Simulation summary

At the r2SCAN+rVV10 level, TlAm2Cl6 (space group P-31m, #162) shows a net moment of 1.44 μB/atom.
According to r²SCAN, Sc3Te (space group P4/mmm, #123) has a net moment of 0.01 μB/atom.
According to r2SCAN+rVV10, NiCoTe2 (space group Ibam) has a net moment of 0.00 μB/atom.
At the r2SCAN+U level, MnTi2F9 (space group C2/m, #12) shows a net moment of 0.50 μB/atom.
According to r²SCAN, Ag6GeF12 (space group R-3, #148) has a net moment of 0.11 μB/atom.
At the r2SCAN+U level, Ag2CuF5 (space group Pbam) shows a net moment of 0.25 μB/atom.
According to r²SCAN, EuCo2Ga3 (space group Cmcm, #63) has a net moment of 0.00 μB/atom.
According to r2SCAN+U, KMnPuBr6 (space group P-31c, #163) has a net moment of 0.00 μB/atom.
According to r²SCAN, TiTaMoMn (space group P4mm) has a net moment of 0.00 μB/atom.
According to r²SCAN, LiEu3(SO4)4 (space group Pm) has a net moment of 0.28 μB/atom.
According to r²SCAN, Pd13Cu3 (space group Amm2, #38) has a net moment of 0.18 μB/atom.
At the r2SCAN+rVV10 level, Pa3TeI7 (space group P3m1, #156) shows a net moment of 0.55 μB/atom.